| formula | space group | theory | Ca₅N₂Se₂–Ca₅N₂S₂ mixing energy (C2/m endmembers as reference) [meV/atom] |
|---|---|---|---|
| Ca₁₀N₄Se₃S | P1 | r²SCAN+D4 | 1.247 |
| Ca₁₀N₄SeS₃ | P1 | vdW-DF3-opt2 | 1.416 |